| compound | symmetry | case | theory | defect formation energy [eV] |
|---|---|---|---|---|
| Ba6Ga5O | R-3c | neutral Ga vacancy (4-fold site), 24-atom cell, from the pure elements | rev-vdW-DF2 | 1.8 |